When hexagonal 2H-MoS2 (P63/mmc) with Mo sites 4.17% occupied by Re (7.7×10²⁰ dopants/cm³) (layered bulk, neutral dopants in a periodic supercell, undoped r2SCAN+rVV10 lattice parameters, without SOC) is calculated with LAK on r2SCAN+rVV10 geometries (remark: the same calculation in HSE06 missed its lab check), the optical mass m_opt of the unperturbed host bands filled to the same electron concentration is 0.731 m_e and the unscreened plasma energy of the undoped host in the rigid-band approximation at the same electron concentration is 1.20 eV.